First-principles data

At the transition-state theory on rev-vdW-DF2//r²SCAN+rVV10 level, the reaction ZnEt2 → ZnEt* + Et* (ZnEt2 = diethylzinc) at a full inhibitor layer of aniline (bound by aniline → C6H6N* + ½ H2; 4.5 per nm²), less one molecule per cell, on bare TiN(100) (1.78 nm² cell, gas at 10 Pa) (remark: not checked against measurements; its electronic state is in doubt; with estimated vibrations) shows an Arrhenius activation energy of the reaction from the adsorbed state at 250 °C of 0.64 eV, a log10 of the rate constant from the adsorbed state in s⁻¹ at 250 °C of 7.1 and a log10 of the one-way (forward) rate per site in s⁻¹ at 250 °C, with no reverse reaction of 0.3. According to ωB97M-V//r²SCAN+rVV10, the reaction O-H* + HfCp(OMe)3 → O-Hf(OMe)3* + CpH (HfCp(OMe)3 = (cyclopentadienyl)trimethoxohafnium) at a full inhibitor layer of (dimethylamino)trimethylsilane (bound by SiMe3(NMe2) + H* → SiC3H9* + C2H7N; 2.5 per nm²) on amorphous HfO2 with 6.7 OH/nm² (cell footprint 1.19 nm²) (remark: not checked against measurements; one patch of a glass that a learned potential made) has an apparent activation energy relative to the separated reactants of 1.03 eV, an activation energy E_a referenced to the adsorbed state of 2.05 eV, a transition-state destabilization by the inhibitor (positive if raised), inhibited minus uninhibited surface at their respective best sites of 2.54 eV, a reaction energy from the separated reactants to the adsorbed products of 0.62 eV and a reaction energy including product desorption, relative to the separated reactants of -0.71 eV. At the r²SCAN+rVV10 level, tetrakis(dimethylamido)molybdenum adsorbed on a full inhibitor layer of bis(dimethylamino)dimethylsilane (bound by SiMe2(NMe2)2 + H* → SiC4H12N* + C2H7N; 2.1 per nm²), less one molecule per cell, on amorphous SiO2 with 4.1 OH per nm² (1.45 nm² cell) (remark: not checked against measurements; one patch of a glass that a learned potential made; the reference layer relaxed to a lower form; the slab has a lower form) shows a molecular adsorption energy (negative if bound) of -0.69 eV. At the transition-state theory on rev-vdW-DF2//r²SCAN+rVV10 level, bis(ethylbenzene)molybdenum adsorbed on a full inhibitor layer of aniline (bound by aniline → C6H6N* + ½ H2; 2.7 per nm²), less one molecule per cell, on clean W(110) (1.48 nm² periodic slab, gas held at 10 Pa) (remark: not checked against measurements; a structure isn't fully relaxed; crowded by its periodic images; with estimated vibrations) shows a log10(θ) at adsorption-desorption equilibrium for the intact molecule, 250 °C, reactions ignored of -6.6. At the transition-state theory on r²SCAN+rVV10 level, the reaction Ru(tmm)(CO)3 → Ru(tmm)(CO)2* + CO* (Ru(tmm)(CO)3 = tricarbonyl(trimethylenemethane)ruthenium) at a full inhibitor layer of benzenethiol (bound by PhSH → C6H5S* + ½ H2; 1.9 per nm²) on clean Ru(0001) (1.57 nm² periodic slab, gas held at 10 Pa) (remark: not checked against measurements; from a constrained structure, not a true saddle; the inhibitors move aside, over an unknown barrier; the product can fall back, so it assumes a further step that takes 1 s; the top may be a constrained point on the way into the layer; with estimated vibrations) shows a lg(r_net / s⁻¹) per site, competing pathways excluded, T = 150 °C of -3.3, a lg(r_net / s⁻¹) per site, competing pathways excluded, T = 250 °C of -5.4 and a lg(r_net / s⁻¹) per site, competing pathways excluded, T = 350 °C of -6.8.